First-principles data

DFT (r2SCAN) run on NaCl [Fm-3m], in tension along [111], other stresses relaxed (remark: past the first instability in r2SCAN) finished: true stress at 52.5% elongation = 12.7 GPa, true stress at 55% elongation = 12.6 GPa, true stress at 57.5% elongation = 12.5 GPa, true stress at 60% elongation = 12.4 GPa
DFT (r2SCAN) run on amorphous indium gallium zinc oxide with an atomic ratio of In:Ga:Zn = 3:2:1, In atom (with a share of the trapped electrons; neighbours O at 2.10, 2.20, 2.27, 2.40 and 2.53 Å; nearest metal In at 3.00 Å; 1.9 Å from the defect) at an O vacancy (charge 0; the missing O was bonded to 3 In and 1 Ga; nearest metals In at 1.9 Å, In at 2.1 Å, In at 2.4 Å, Ga at 2.4 Å and Ga at 3.7 Å) (remark: such values missed their lab check, which had only other elements; a learned potential made the glass; it may ionize in a larger cell; the sign means little, as η is near 1) finished: ¹¹⁵In NQCC (C_Q) = 325 MHz, asymmetry parameter of the nuclear quadrupole interaction = 0.87
LC-ωPBE-D3(BJ)/SMD//B3LYP-D4 run on neutral Ge–Si bond hydrolysis in GeH₂(SiH₃)–SiH₃ (SiGe cluster model) in water, alternative direct route with no adduct rather than the lowest route found, in neat water with 6 additional explicit waters (remark: this method missed its lab check; rough, as a constrained structure stands in for a saddle; ωB97M-V's barriers for Ge and SiGe are far above those from measured etch rates) finished: activation free energy at 25 °C (largest rise from the reactants or any earlier minimum) = 201.6 kJ mol⁻¹
RPBE//rev-vdW-DF2 run on surface reaction Ru(CO)₄_ads → Ru(CO)₃_ads + CO_ads on Ru(0001) with a H precoverage of 9.8 × 10¹⁴ atoms/cm², A = 1.02 nm² (remark: a ligand is bound by another atom than usual; it may split as it lands) finished: forward activation barrier from the adsorbed reactant = 0.06 eV
DFT (r2SCAN) run on CdSe [F-43m], tensile loading in the [100] direction, uniaxial stress state (remark: past the first instability in r2SCAN) finished: lateral strain ε_lat normal to the plane containing the load axis and [010] at 27.5% longitudinal tensile strain = -9.1 %, lateral strain ε_lat normal to the plane containing the load axis and [010] at 30% longitudinal tensile strain = -9.6 %, lateral strain ε_lat normal to the plane containing the load axis and [010] at 32.5% longitudinal tensile strain = -10.1 %, lateral strain ε_lat normal to the plane containing the load axis and [010] at 35% longitudinal tensile strain = -10.6 %, lateral strain ε_lat normal to the plane containing the load axis and [010] at 37.5% longitudinal tensile strain = -10.9 %, lateral strain ε_lat normal to the plane containing the load axis and [010] at 40% longitudinal tensile strain = -11.3 %
LDA on r²SCAN+rVV10 geometries run on hexagonal wurtzite Al₀.₈₆Sc₀.₁₄N(0001) slab between the Ta-terminated (111) surfaces of two TaN electrodes shorted together, 8 cation planes in the film, cation-ordered with zigzag chains of the minority species, lattice mismatch taken up by straining the rock-salt TaN, sharp-interface monodomain model (remark: the same calculation in r2SCAN+rVV10 missed its lab check; an electrode reconstructed; includes any change in the interface's bonding) finished: ΔφBn on switching P from pointing toward the electrode to pointing away from it = -0.17 eV
LAK on r²SCAN geometries run on amorphous indium zinc oxide with an atomic In:Zn ratio of 5:1, In atom (neighbours O at 2.08, 2.13, 2.17 and 2.20 Å; H at 1.86 Å; nearest metal In at 3.15 Å; 1.86 Å from the defect) at an O vacancy holding one H (charge +1; as H on metal; the missing O was bonded to 3 In; nearest metals In at 2.0 Å, In at 2.0 Å, In at 2.2 Å, Zn at 3.3 Å and In at 3.6 Å) (remark: such values missed their lab check, which had only other elements; a learned potential made the glass) finished: ¹¹⁵In NQCC (C_Q) = 149 MHz, asymmetry parameter of the nuclear quadrupole interaction = 0.61
DFT (r2SCAN) run on non-crystalline InGaZnO₄, In atom (bonded to 6 O; 3.69 Å from the defect) at an O vacancy with one H 2.6 Å away (charge -1; as H on metal; the missing O was bonded to 1 In, 1 Ga and 1 Zn; the metals nearest to the vacant site are In at 1.5 Å, Ga at 1.6 Å, Ga at 2.6 Å, Ga at 3.5 Å and Ga at 3.6 Å) (remark: such values missed their lab check, which had only other elements; a learned potential made the glass; the structure isn't a minimum in HSE06; metals trap two of the electrons, and in HSE06 such forms are almost never as stable as charge +1) finished: ¹¹⁵In NQCC (C_Q) = -107 MHz, asymmetry parameter of the nuclear quadrupole interaction = 0.35
HISS run on O vacancy near the SiO₂/4H-SiC interface on the polar basal-plane faces, 3.1 Å from interface 1 on the amorphous SiO₂ side, Si-face (0001) 4H-SiC/SiO₂ interface (remark: one site in one model; shallow levels aren't counted) finished: most stable defect charge state at the valence-band edge of 4H-SiC = 2 e, stable charge q for a Fermi energy at the 4H-SiC conduction-band edge = 0.00 e
HSE06 on r²SCAN+rVV10 geometries run on La-Ta co-doped m-Hf₀.₅Zr₀.₅O₂ (P21/c), 6.25 cat% La and 6.25 cat% Ta, film constrained in plane to the (001) net of the polar phase, biaxially strained by +2%, own lowest-energy orientation, alloy modeled by one Hf₁₄Zr₁₄La₂Ta₂O₆₄ SQS (remark: not checked against measurements) finished: computed Eg (counting any defect levels) = 5.17 eV
r²SCAN-D4/SMD//B3LYP-D4 run on reaction H₂O₂ + Si(OH)(GeH₃)₂(SiH₃) → H₂O + Si(OH)(GeH₃)(SiH₃)(OGeH₃) in aqueous solution, pure water as a continuum only, non-dissociated solutes at 1 mol/L (remark: checked against only a few measurements) finished: reaction Gibbs energy ΔrG at 25 °C = -433.7 kJ mol⁻¹
DD-RSH-CAM run on Zn4SeS3 [P-43m], Sn on Zn's site, an ordered alloy finished: highest thermodynamically stable charge state = 2 e, lowest stable charge state = 0.00 e
r²SCAN with HSE06 band edges run on HfZrO4 [P21], Ca on Zr's site, an ordered alloy (remark: a further charge may be stable) finished: highest thermodynamically stable charge state = 0.00 e, lowest stable charge state = -2 e
DFT (r2SCAN) run on rutile SnO₂, Pt on the Sn site (Pt_{Sn}), total spin moment of 1 μB in the +1 charge state and 0 μB in the 0 charge state (remark: such barriers missed their lab check, and real ones can be far lower) finished: classical electron capture barrier at charge +1 from the configuration coordinate diagram = 0.25 eV, Marcus activation energy for electron capture by the defect in charge state +1 = 0.31 eV, classical hole-capture energy barrier from the crossing of the configuration-coordinate curves, initial charge 0 = 0.03 eV, Marcus barrier for valence-band hole capture by the 0 charge state = 0.03 eV
r²SCAN molecular dynamics run on clean (100)-oriented tungsten surface, one impact of a neutral 15 eV He atom, θ = 0° from the surface normal, impact parameters b1 = 1.86 Å and b2 = 1.91 Å (both top-layer W), T_slab = 0 K, depth = 0 at the topmost host atom, negative above (remark: one trajectory, not a mean) finished: E_kin,slab(t = 16.6 fs) = 0.18 eV, E_kin,slab(t = 20.2 fs) = 0.42 eV, E_kin,slab(t = 23 fs) = 0.72 eV, E_kin,slab(t = 51.5 fs) = 2.85 eV, E_kin,slab(t = 115.7 fs) = 3.91 eV, E_kin,slab(t = 178.3 fs) = 2.75 eV
DD-r²SCAN run on baddeleyite-type HfO₂, Sc on the Hf site next to a Cu interstitial (Sc_{Hf}–Cuᵢ), lowest-energy configuration for each charge state (remark: not checked against measurements) finished: lowest eigenvalue of the elastic dipole tensor in charge state 0 (positive for lattice expansion) = 2.5 eV, intermediate principal elastic dipole component, charge 0 (sign convention: positive = expansive) = 5.4 eV, largest principal value of the elastic dipole tensor in charge state 0 (positive for lattice expansion) = 11.1 eV
HSE06-D3(BJ)//r²SCAN+rVV10 run on α-cristobalite SiO₂(101) slab with 4.9 single Si–OH groups per square nanometer of surface, reaction O-H* + GeCl4 + NMe3 → O-GeCl3* + NMe3·HCl (first ligand exchange), simulation cell of area 1.63 nm² (remark: not checked against measurements) finished: coadsorption energy of the two molecules before reaction (negative when bound) = -1.46 eV, ΔE_rxn (separated reactants → separated products) = -0.63 eV, reaction energy from separated reactants to separated products at the most favorable site found = -0.82 eV, E(adsorbed products before desorption) − E(separated reactants) = -1.93 eV, desorption energy of the gas-phase product = 1.31 eV
hybrid DFT (HSE06) run on Cl-decorated O vacancy near the interface of amorphous SiO₂ on amorphous InGaZnO₄, depth in a-InGaZnO₄ = 0.8 Å, relative to interface 1 (remark: one site in one model; the glass itself may hold the carrier; involves a charge at which the stack's own anions bond to each other; this method missed its lab check) finished: Fermi level above the amorphous InGaZnO₄ VBM at which charge states +3 and +2 have equal formation energy = 0.20 eV
HSE06 ΔSCF on r²SCAN+rVV10 geometries run on hydroxylated monoclinic ZrO2(-111), with 4.5 bridging OH per nm², O atom (bonded to C, and to Zr of the surface) of intact adsorbed W(CO)6, coverage 0.75 per nm² (remark: its lab check passed, but had no case like this) finished: EB(O 1s) (adsorbate-free surface E_vac = 0, calibrated to one experimental line) = 539.03 eV, binding energy offset of the oxygen 1s photoemission peak from the substrate's own peak = 4.40 eV
HSE06-D3(BJ)//r²SCAN+rVV10 run on Ge(111), with one H on each top Ge atom, etch step (*Ge)SiHCl2 + H2O(g) → *GeH + SiHCl2(OH)(g) (H2O breaking the last Si-Ge back bond), 1.25 nm² cell (remark: its k-points omit Γ, so the gap may be too wide) finished: bottom of the slab's unoccupied states relative to vacuum at the end of the step, with any evolved gas removed = -3.05 eV
LC-ωPBE-D3(BJ)/SMD//B3LYP-D4 run on oxidation of the germanium model compound GeH(GeH₃)₂–GeH₃ at its Ge–Ge bond with AcOOH in water, oxidation in a single elementary step, 1 molar etchant, 3 more waters included explicitly (remark: this method missed its lab check) finished: relative Gibbs energy of the TS referenced to separated reactants (2 Ge-O bonds formed, Ge-Ge bond broken, O-O bond broken, H transferred, 25 °C) = 173.7 kJ mol⁻¹
DFT (r2SCAN) run on lithium- and phosphorus-codoped wurtzite AlN, with 4.17% and 4.17% of cation sites occupied, respectively, cell relaxed to zero stress, single Al₄₄Li₂P₂N₄₈ SQS, all units switched together via the layered hexagonal phase (remark: the same calculation in r2SCAN+rVV10 missed its lab check; real films switch at far lower fields) finished: intrinsic Ec from the steepest slope of the path (forward) = 31.6 MV/cm, homogeneous-switching coercive field from the path's steepest slope, backward = 31.4 MV/cm
rev-vdW-DF2 run on SiBrI(ads) → SiBr(ads) + I(ads) on clean Si-terminated ZrSi₂(021), axes c < a < b (remark: not checked against measurements) finished: energy of reaction with all species adsorbed separately = -1.05 eV
r²SCAN+rVV10//rev-vdW-DF2 run on SiH₂Cl₂* → SiH₂Cl* + Cl* on Ru/Si-terminated CsCl-type RuSi(110) with 12.3 O/nm² preadsorbed, A = 0.97 nm² (remark: the same calculation in rev-vdW-DF2 missed its lab check on clean surfaces' barriers; the layer has a lower arrangement that the search missed; the surface itself rearranges; the layer rearranges into a higher form than its reference, and a lower one may exist; the search may have missed a lower arrangement of the layer; may include a further rebuilding of the surface; only an estimate, as no saddle converged; it binds differently on the clean surface) finished: transition-state energy relative to that on the clean surface, both referenced to the gas phase = 2.34 eV